Simulation summary

Formula, Symmetry, System, experiment, Functional, Remark, Formation enthalpy [eV/atom]
ZrNbMo2SiGe, "P2_1, no. 4", 2 + 2 superlattice, -, GGA-PBEsol, -, -0.58
cadmium silicon phosphide (CdSiP2), "I-42d, no. 122", -, formation enthalpy -108.8 kJ/mol, GGA-PBEsol, -, -0.20
Ba2CuAs, "Fm-3m, no. 225", -, -, r²SCAN, -, -0.71
Mo3WTe2S2Se4, "Pm, no. 6", 2 + 2 superlattice, -, MACE-MPA-0+D3(BJ) (machine-learned potential), -, -0.60
TaPt2, Cmcm, -, -, SevenNet-l3i5 (machine-learned potential), doubtful, -0.76
HgCdSe2, I-42d, -, -, HSE, -, -0.53
MgHfNbC, "P2/c, no. 13", 2 + 2 superlattice, -, r²SCAN+SOC, -, -0.46
HfTiI5Br, Cm, 1 + 1 superlattice, -, r²SCAN+D3(BJ), doubtful: it includes the strain energy of another functional's geometry, -1.36
MgCdAt4, I-4, 3 + 3 superlattice, -, r²SCAN, -, -1.03
Ti2CdAu, "Pmm2, no. 25", 3 + 3 superlattice, -, MACE-MPA-0 (machine-learned potential), -, -0.21
Ag3Sn, "Imm2, no. 44", -, "Ag3Sn (ε, Pmmn): formation enthalpy -16.7 kJ/mol (298 K, nominal composition Ag0.744Sn0.256, tin solution calorimetry)", GGA-PBEsol, -, -0.01
MnCoFe6Pd2Ni2, "Pm, no. 6", 2 + 2 superlattice, -, HSE, doubtful: it includes the strain energy of another functional's geometry, -0.03